crystal; space group; observed; method; remark; ΔEf [eV per atom]
W2MoN3; P-62m, no. 189; -; GGA-PBE; -; -0.18
Li2MgZrO4; I-4m2, no. 119; -; r²SCAN; -; -2.95
AsI3 (arsenic triiodide); R-3, no. 148; formation enthalpy = -58.2 kJ/mol (D0_5, trigonal, 298 K); PET-OMAD-S+D3(BJ) (machine-learned potential); -; -0.58
VReB4; P-6m2, no. 187; -; MACE-MPA-0 (machine-learned potential); -; -0.38
HgZn7S8; Pm, no. 6; -; GGA-PBE; -; -0.70
GeSiO4; P2, no. 3; -; r²SCAN+D3(BJ)-ATM; doubtful: it includes the strain energy of another functional's geometry; -2.40
ScAlO3; R32; -; SevenNet-l3i5+D3(BJ) (machine-learned potential); -; -3.28
Ga3Al2BP6; Cm; -; GGA-PBE; -; -0.41
Si2CGe; P3m1, no. 156; -; optB88-vdW; doubtful: it includes the strain energy of another functional's geometry; 0.43
Rh2CdPb2Ge; Fmm2, no. 42; -; SevenNet-0 (machine-learned potential); -; -0.15
Pb3Sn3S5Se; Cm; -; r²SCAN; -; -0.55
ScGa2Al3N6; C2/m, no. 12; -; GGA-PBEsol; -; -1.03